{"formula": "Zr5TaC2N4", "sg": "P-6m2", "xc": "PET-OMAD-S (machine-learned potential)", "remark": "without LO-TO splitting", "highest optical phonon frequency at Γ [cm^-1]": 675}
{"formula": "ZrCoNiGa", "sg": "Imm2", "xc": "HSE06", "computed band gap [eV]": 0.00}